Calculated properties

compound	theory	remark	thermochemical threshold energy at 0 K [eV]
gas-phase dissociative electron attachment e⁻ + Sb(OMe)3 → Sb(OMe)2 + OCH3⁻	B2GP-PLYP-D3(BJ)//ωB97X-D3(BJ)	not checked against measurements	1.75
I⁻ + SiCl2⁺ ion-pair channel of gas-phase SiCl2I under electron impact	ωB97M-V//ωB97X-D3(BJ)	not checked against measurements	7.88